Computed values

compound & symmetry & case & method & calculated bandgap [eV] \\
\hline
monoclinic ordered AlAs$_{0.125}$P$_{0.375}$Sb$_{0.5}$ & C2 & - & HSE06 & 1.80 \\
Ni$_6$Nb$_2$Ta$_5$ & - & (10$\bar{1}$1)-oriented film, about 8 Å thick (on the ordered crystal's own axes), with Ti for the outermost Nb & r²SCAN & 0.00 \\